A slab cut parallel to the (100) plane of YPO₄ (roughly 10 angstroms thick) was studied in PBE0@PBE, where its calculated bandgap equals 7.56 eV.